{"formula": "MgTi3N4 (magnesium titanium nitride)", "sg": "No. 65", "case": "(201) surface plane, outermost layer MgTi3N4, subsurface MgTi3N4", "xc": "r2SCAN", "outer atoms move out from slab middle (N) [Å]": 0.02, "outer atoms move out from slab middle (Mg) [Å]": 0.07, "outer atoms move out from slab middle (Ti) [Å]": -0.13}
{"formula": "KNdW2O8 (potassium neodymium tungsten oxide)", "sg": "No. 12", "case": "(110) surface plane, outermost layer O, subsurface O and KNdO2", "xc": "r2SCAN", "surface energy [J/m2]": 0.50}
{"formula": "Ba7Zr(BO3)6", "sg": "No. 148", "case": "silicon substitutional on boron (Si(B)), in the growth that favours it most", "xc": "r²SCAN with HSE06 band edges", "remark": "further charges may be stable", "formation energy with Fermi level at valence band top (charge +1) [eV]": -2.63}
{"formula": "ordered In0.75Al0.25Sb", "sg": "No. 121", "case": "silicon substitutional on aluminum (Si(Al)), in the growth that favours it most", "xc": "r²SCAN+rVV10 with HSE06 band edges", "formation energy with Fermi level in mid gap [eV]": 0.67}